r²SCAN+rVV10 gives a Pb(111) contact to single-layer PdSe2 a work of adhesion W_adh for rigid separation of 0.474 J m-2, an interlayer spacing at the contact of 2.93 Å, a WF of the contact of 3.90 eV and a sheet-induced vacuum level shift of 0.594 eV.
r²SCAN+rVV10 predicts that a Ta2Se contact to single-layer ZrSe2 has a work of adhesion W_adh for rigid separation of 0.417 J m-2, an interlayer spacing at the contact of 3.08 Å, a WF of the contact of 3.79 eV and a sheet-induced vacuum level shift of 1.33 eV.
r²SCAN+rVV10 with HSE06 band edges predicts that F-43m InP(100) on Pm-3m Mg3NF3(100) has a valence band offset (InP relative to Mg3NF3) of 1.95 eV and a conduction band offset (InP relative to Mg3NF3) of -2.15 eV.
r²SCAN+rVV10 with HSE06 band edges gives a BiOI(001)/Te2SO7(010) junction a valence band offset (BiOI relative to Te2SO7) of 2.32 eV and a conduction band offset (BiOI relative to Te2SO7) of -0.495 eV.
r²SCAN+rVV10 with HSE06 band edges gives a ZnTe(110)/PbBrF(001) junction a valence band offset (ZnTe relative to PbBrF) of 2.17 eV and a conduction band offset (ZnTe relative to PbBrF) of 0.940 eV.
r²SCAN+rVV10 gives Na3Sb(0001) covered by TaO2(110) (remark: this method failed a lab check: work of separation) an ideal work of separation (W_sep) of 0.966 J m-2.
r²SCAN+rVV10 gives P-31c Ti6O(0001) on Fm-3m CdF2(111) (remark: this method failed a lab check: work of separation) an ideal work of separation (W_sep) of 3.20 J m-2.
r2SCAN gives NaSi5N7 [P63mc] a ΔE_f of -1.03 eV atom⁻¹.
r²SCAN+rVV10 predicts that Fm-3m Co(111) on Fd-3m C(111) has a closest atomic contact across the interface of 2.00 Å.
r²SCAN+rVV10 predicts that P63/mmc Ti(0001) on Fm-3m MgO(100), fit 2 (remark: this method failed a lab check: work of separation) has an ideal work of separation (W_sep) of 1.35 J m-2.
HSE06 predicts that wurtzite ZnO [P63mc, No. 186] has a calculated minimum vertical gap between the valence and conduction bands of 2.53 eV. When ZnO (P63mc) is measured, the band gap is 3.37 eV (wurtzite, bulk).
r2SCAN gives Ba3TiO5 [R3c, No. 161] a crystallographic density D_x of 5.39 g/cm^3, a formation energy with respect to competing phases of 31 meV/atom and an atomisation energy per atom of 5.92 eV atom⁻¹.
r²SCAN+rVV10 gives ThO2(110) covered by NbIr3(110) a closest atomic contact across the interface of 2.12 Å and an interfacial dipole of 2.29 eV.
r2SCAN gives Nb2CoB2 [P4/mbm] a compression modulus of 255 GPa.
DD-r²SCANH predicts that B2F4 [P21/c, No. 14] has a smallest vertical gap relative to the band gap E_g, both from DD-r2SCANH of 0.02 eV.
r²SCAN+rVV10 gives InF3(01-12) covered by hexagonal MoS2(0001) an ideal work of separation (W_sep) of 0.301 J m-2, a closest atomic contact across the interface of 2.89 Å and an interfacial dipole of -0.263 eV.